Calculated properties

| Crystal | Symmetry | System | Functional | Remark | Adsorption energy per F atom relative to ½ F2 (negative = bound, no ZPE) [eV] |
|---|---|---|---|---|---|
| titanium disilicide | #70 | suspended (010)-oriented film, 1.24 nm in thickness,, ordered fluorine adatoms on the upper surface at 4.9 per nm², 18 atomic planes, both surfaces ending in silicon and cut 0.72 Å above the nearest underlying titanium plane, axes a, b, c in order of increasing length | RPBE on rescaled r²SCAN geometries | not checked against measurements | -4.06 |